Simulation summary

Task: estimate the PBE result for tetragonal HfSnSi$_{2}$O$_{8}$ [I$\bar{4}$m2, No. 119].
Answer: electron effective mass 0.42 m_e